beryllium selenide (BeSe) in #136, +2% [001] uniaxial strain; DFT-HSE06; computed band gap 3.76 eV; vs measured: unstrained BeSe (adamantine, F-43m): band gap = 4.3 eV (300 K)
alpha-PbO2-type GeO$_{2}$; DFT-HSE06; computed band gap 3.98 eV; vs measured: GeO2 (amorphous): optical gap = 5.6 eV (absorption edge, fused glass)
rhodium gallium germanide (Rh$_{2}$Ga$_{2}$Ge) in #164; r²SCAN+D3(BJ)-ATM; density of electronic states g(E) within roughly 0.2 eV on either side of the Fermi level 0.451 states/eV per atom
La$_{2}$PtAl$_{3}$ intermetallic in #166; DFT-r2SCAN; volume 21.2 Å^3/atom
BaAlGaSe4 in Ama2; PET-OMat-S (machine-learned potential); transverse wave speed c$_{T}$ in a polycrystalline solid 1.806 km/s; θ$_{D}$ from elastic constants 192.0 K
TaVCu$_{6}$Zn$_{4}$ intermetallic in #139, external pressure of 15 GPa; DFT-HSE06 (remark: doubtful: it relaxed to a cell whose proportions differ from the given one's by over 8%); volume 12.1 Å^3/atom
CaZnSiTe$_{4}$ in #82; AM05; θ$_{D}$ from elastic constants 148.1 K
manganese tungsten fluoride (MnWF$_{6}$) in #148; PET-OMat-S (machine-learned potential); elastic constant C$_{44}$ 17.40 GPa; ν$_{H}$ 0.119; longitudinal acoustic velocity (polycrystalline average) 2.643 km/s; transverse wave speed c$_{T}$ in a polycrystalline solid 1.738 km/s; θ$_{D}$ from elastic constants 221.8 K
LiCu$_{3}$ intermetallic in #221; LAK; E$_{f}$ 0.01 eV per atom
CoGe in Pnma; DFT-r2SCAN; lattice constant a 5.354 Å; b-axis lattice constant 3.145 Å; length of lattice vector c 6.094 Å; mass per unit volume 8.516 g/cm3; mean distance to the closest neighbouring atom 2.324 Å; mean nearest-neighbour (NN) distance of cobalt for a coordination number of 6 2.383 Å; vs measured: CoGe (Ni3Sn4 type, C2/m): density = 8.24 g/cm³ (pycnometric)
Hf$_{4}$CuGa intermetallic in #97; DFT-PBEsol (remark: without LO-TO splitting); highest Γ-point phonon frequency 282 1/cm
La$_{2}$GaSn intermetallic in #38; DFT-r2SCAN; E$_{f}$ -0.82 eV per atom